DFT results

When C5H10N2NiO8 in P-1 (under 2 GPa) is calculated with hybrid DFT (HSE06), the maximum site-projected spin moment is 1.756 μB.